Computed values

Task: estimate the r²SCAN+rVV10 result for the reaction Hhfac → C5HF6O2* + H* (by C-H scission; Hhfac = hexafluoroacetylacetone (enol)) on bare Cu(111) (0.88 nm² cell).
Answer: C–H separation at the saddle point for the bond that breaks 1.69 Å and lower bound on the imaginary frequency along the reaction coordinate at the transition state 886 1/cm

Q: What does r²SCAN+rVV10 give for the reaction Ru(tmm)(CO)3 → C7H5O3Ru* + H* (by C-H scission; Ru(tmm)(CO)3 = tricarbonyl(trimethylenemethane)ruthenium) on bare W(110) surface (lateral cell area: 1.13 nm²)?
A: The C–H separation at the saddle point for the bond that breaks is 1.66 Å, the lower bound on the imaginary frequency along the reaction coordinate at the transition state is 819 1/cm and the ZPE(TS) − ZPE(separated reactants) is -0.33 eV.